1. WOCl$_{4}$(C$_{2}$H$_{4}$)⁻(g) → WOCl$_{3}$(C$_{2}$H$_{4}$)⁻(g) + Cl(g): ωB97M-V//ωB97X-D3(BJ) (remark: not checked against measurements) E$_{diss}$ at 0 K 3.01 eV